Simulation summary

[GFN1-xTB (tight binding)] W4S5Se3 (space group P1): average volume per atom = 17.5 Å3/atom
[PBE0@PBE] AlB2N3 (space group Fmm2, no. 42), under 2 GPa: calculated smallest valence-to-conduction band gap at the same k-point = 5.531 eV
[PET-MAD-S 1.6 (machine-learned potential)] Ru9Pt (space group P-6m2, no. 187), under biaxial strain of -1.5% in the (10-10) plane, other dimensions fixed: ΔE vs. the undeformed cell = 12.93 meV per atom, mean in-plane stress σ∥ (positive = tensile) = -10.49 GPa
[PBE] ordered PbSe0.5Te0.5 (space group P3m1, no. 156): formation enthalpy = -0.37 eV atom⁻¹